CF2Y2 [P-3m1] | r2SCAN meta-GGA | ρ_calc 5.15 g/cm^3 | E_hull (compound itself excluded from the hull) -105 meV per atom | E_coh 6.23 eV/atom
Gd2SeTe2 [R-3m] | r2SCAN meta-GGA | enthalpy of formation -1.72 eV/atom
AsGeTi [P4/nmm] | r2SCAN meta-GGA | enthalpy of formation -0.58 eV/atom
Hf2O8SnTi [P2], hydrogen at an interstitial site (H_i) | r2SCAN, against HSE06's band edges | donor ionization energy 0.89 eV | energy separation between the deepest defect level and the nearest band edge 0.89 eV | formation energy of H_i⁺ at the VBM relative to H2 gas -2.43 eV